Computed values

Formula; Symmetry; Case; Functional; Remark; Result; expt.
Mg12S23; P3; temperature: 300; Boltzmann equation in the hybrid HSE06; -; "HSE06 lattice thermal conductivity κ_lat at 300 K, averaged over x, y and z 1.72 W/mK; smallest principal value of the HSE06 BTE lattice thermal conductivity tensor at 300 K 1.59 W/mK; lattice thermal conductivity anisotropy ratio κ_max/κ_min at 300 K (BTE, HSE06) 1.12; avg. phonon linewidth/frequency (300 K, BTE, HSE06) 3.08 %; ratio of coherences' conductivity κC to total lattice thermal conductivity at 300 K (Boltzmann equation, HSE06) 42.10 %"; -
MnO2; Pbcn; -; DFT-HSE06; -; "calculated direct gap Eg^dir 2.54 eV; ρ_calc 5.35 g/cm^3; energy above the lowest-energy combination of other phases 26 meV/atom"; "MnO2 (pyrolusite, P42/mnm): density = 5.03 g/cm³ (298 K); MnO2 (β, P42/mnm): band gap = 0.26 eV"
LiMn3AsTe3; R3m; -; DFT-r2SCAN; -; formation energy from the elements -0.47 eV/atom; -
InAlP2; P-4m2; bands: hse06, direction: fastest, kelvin: 300, field: 100, length: 50; ensemble Monte Carlo (on r²SCAN's valleys corrected by HSE06); -; Monte Carlo electron mobility along the field 420 cm2/V·s; -
KNaAu4; F-43m; -; DFT-r2SCAN; -; "ρ_calc 11.07 g/cm^3; energy above the lowest-energy combination of other phases 12 meV/atom; cohesive energy Ec 2.94 eV/atom; DOS at the Fermi level 0.26 per eV per atom"; -
Zn(OH)2·H2O (1-10); P1; -; DFT-r2SCAN; -; specific surface energy 0.37 J/m2; -
ScAsS; P3m1; spin-orbit: if heavy; linear response in r²SCAN; -; electron-phonon mass enhancement parameter λ at the r2SCAN level, after any spin-orbit coupling correction 0.24; -
YTe3; P21/m; wavelength: 795, thickness: 10; r²SCAN+rVV10, for the best-conducting or the mean polarisation; above a zero of ε1 at 1.82 eV that is too damped to count; lowest plasmon excitation energy (polarization-averaged or polarized along the best-conducting direction) 16.42 eV; -
YScTe6; Amm2; -; r²SCAN+rVV10; -; "shear modulus G 24 GPa; E-modulus 61 GPa"; -
Ca2GeSi3; Imm2; -; DFT-r2SCAN; -; cell volume per atom 21.1 Å³/atom; -
Rh2Ge; Fm-3m; -; DFT-PBEsol; -; "shear modulus G 40 GPa; E-modulus 113 GPa"; -
GdAlNb2O6 (010); Ima2; -; DFT-r2SCAN; -; specific surface energy 1.73 J/m2; -